First-principles data

Within HSE06 on r²SCAN+rVV10 geometries, chlorine-doped 2H-MoS$_{2}$ (P63/mmc) at a doping concentration of 2.3×10²¹ cm⁻³ (6.25% of S sites) (bulk layered crystal, periodic array of neutral dopants, at the undoped r2SCAN+rVV10 lattice, site symmetry 3m, no spin-orbit coupling) (remark: not checked against measurements; another form is close in energy, and other methods may prefer it) is found to have an E$_{V}$(doped) − E$_{V}$(undoped) with the host cores aligned of -0.062 eV, an unfolded spectral weight of the valence band maximum of 97 % and a Cl character of the VBM of 0.5 %.